crystal  symmetry  system  method  remark  result  experiment
Ag2 Tc1 Zn1  P-31m  -  r²SCAN  -  E_form -0.01 eV per atom  -
O6 Si1 Sn1 Zr1  P-31c  -  r2SCAN+rVV10  -  density 5.85 g/cm3; decomposition energy (negative if stable) 245 meV atom⁻¹; energy of cohesion 6.21 eV per atom  -
Ca6 Nb5 S16  Cm  non-spin-polarized  r²SCAN  -  average volume per atom 21.8 A^3/atom  -
Fe16 Sc1 Ti3 Zr4  R3m  -  r²SCAN  -  shear modulus G 84 GPa; Young's modulus E 209 GPa  -
Hf2 Ni1 O6  P21/c  -  r2SCAN+U  -  calculated band gap Eg 0.00 eV  -
tetragonal indium sulfide  -  -  r2SCANh  -  calculated band gap Eg 2.01 eV  band gap = 2.0 eV (β, direct)
hexagonal Y(OH)3  P63/m  -  r2SCAN+rVV10  -  bulk modulus 87 GPa  -
As2 Ru2 Sr1  I4/mmm  -  r²SCAN  -  average volume per atom 19.9 A^3/atom  -
Mo2 O5 Zr1  P-1  -  r²SCAN  -  density 6.62 g/cm3; decomposition energy (negative if stable) 44 meV atom⁻¹; energy of cohesion 6.44 eV per atom  -
C1 Ni1 Th2 (101)  Cmcm  non-spin-polarized  r²SCAN  -  E_surf 1.07 J/m2  -
O9 Sb2 Sr4  P21/c  -  HSE06  -  calculated band gap Eg 3.19 eV  -
Nb3InBi  P4mm  -  r2SCAN+rVV10  -  E_form -0.03 eV per atom  -
C12 Fe8 La21 Sb7  Fm-3m  -  r²SCAN  -  calculated band gap Eg 0.00 eV  -
Cs4BiCu6SbF22  P1  -  r2SCAN+U  -  calculated Eg^dir 2.16 eV  -
Rh2 S6 Si1 Zn1  Imm2  -  r2SCAN+rVV10  -  average volume per atom 17.6 A^3/atom  -
C3 Fe4 Sr1  P4/mmm  -  r²SCAN  -  calculated band gap Eg 0.00 eV  -
Bi2 Lu1 V1  I4mm  non-spin-polarized  r2SCAN+rVV10  -  E_form -0.41 eV per atom  -
Ti2NiB2  Cmmm  -  r²SCAN  the magnetic order is undecided  maximum magnetic moment on an individual atom 0.22 μ_B; μ0M 0.00 T; magnitude of the spin polarization at the Fermi level 0.00 %; energy advantage of parallel spin alignment over the best alternative arrangement -2 meV per magnetic atom  -
Mn4CuGe  P4/mmm  -  r²SCAN  -  E_form -0.08 eV per atom  -
Cu3AsTe4  Cm  -  r2SCAN+rVV10  -  shear modulus G 21 GPa; Young's modulus E 55 GPa  -
Ca2Sb2O7  Imma  -  HSE06  -  calculated band gap Eg 3.78 eV  band gap = 3.9 eV (weberite)
Ge7 Zr1  Cmcm  -  r²SCAN  -  E_form -0.11 eV per atom  -
Al1 Co1 Mn1 O4  Imma  -  r2SCAN+U  -  spin-spiral energy gain over the lowest collinear state 0.0 meV per magnetic atom; turn angle per unit length of the magnetic spiral 0 ° per nm; deviation from collinearity of the nearest mutually rotated spins in the spin spiral 0.00 deg  -
WFe3P2  P21/m  -  r²SCAN  -  net magnetization 0.00 Bohr magnetons per atom  -
Cu2 O5 V1  P-3m1  -  r²SCAN  the magnetic order is undecided  net magnetization 0.12 Bohr magnetons per atom  -
CaSn3  Pm-3m  start: HSE06  G0W0@HSE06 with spin-orbit coupling  -  G₀W₀ margin of the topological class 0.67 eV  -
Ga2 O8 Si2 Sr1  P21/c  -  r²SCAN  -  density 3.79 g/cm3; decomposition energy (negative if stable) -26 meV atom⁻¹; energy of cohesion 5.82 eV per atom  -
Au1 Bi1 Se2 (112)  C2/m  -  r2SCAN+rVV10  perhaps lowered by a distortion  E_surf 0.33 J/m2  -
F6 Mn6 O6 Te1  R-3  -  r²SCAN  -  maximum magnetic moment on an individual atom 4.16 μ_B; μ0M 0.00 T; energy advantage of parallel spin alignment over the best alternative arrangement -22 meV per magnetic atom  -
O4 Ti3  P42/mnm  -  r2SCAN+U  -  E_form -2.94 eV per atom  -
SrO2  P4332  -  r²SCAN  -  density 2.74 g/cm3; energy of cohesion 4.21 eV per atom  SrO2 (tetragonal, I4/mmm): density = 4.78 g/cm³ (298 K)
Al1 Sb4 Y3  Pmn21  -  r2SCAN+rVV10  -  density 5.41 g/cm3; decomposition energy (negative if stable) 88 meV atom⁻¹; energy of cohesion 4.52 eV per atom; DOS at the Fermi level 0.15 per eV per atom  -